bixbyite In$_2$O$_3$ in Ia-3, Al–N defect pair (Al$_\text{In}$–N$_\text{O}$), charge +2, C1 symmetry, local vibrational mode: the highest of 3 found about its light atoms, mainly a stretch of O-N / DFT (r2SCAN) (remark: its lab check passed, but had no case like this) / change in harmonic vibrational frequency on ¹⁵N labelling of the ¹⁴N atom of the defect: -17.8 1/cm / ¹⁶O → ¹⁸O isotope shift of the harmonic frequency for an O atom 1.38 Å from the defect N atom: -27.2 1/cm
hexagonal La$_2$O$_3$ in P-3m1, N–vacancy defect pair (N$_\text{O}$–V$_\text{La}$), charge +4, at a 4-fold site of O, C1 symmetry, local vibrational mode: the highest of 6 / DFT (r2SCAN) (remark: its lab check passed, but had no case like this) / change in harmonic vibrational frequency on ¹⁵N labelling of the ¹⁴N atom of the defect: -34.4 1/cm
wurtzite GaN in P6$_3$mc, B–S defect pair (B$_\text{Ga}$–S$_\text{N}$), charge +1, Cs symmetry, local vibrational mode: the 2nd highest of 8 / DFT (r2SCAN) / harmonic vibrational frequency shift on substituting ¹⁰B for the defect's ¹¹B: 21.6 1/cm
baddeleyite (ZrO$_2$), Si–Si defect pair (Si$_\text{Zr}$–Si$_\text{Zr}$), charge 0, C1 symmetry, local vibrational mode: the 3rd highest of 3 / DFT (r2SCAN) (remark: its lab check passed, but had no case like this) / harmonic isotope shift for ²⁸Si → ³⁰Si at both Si atoms of the defect: -3.3 1/cm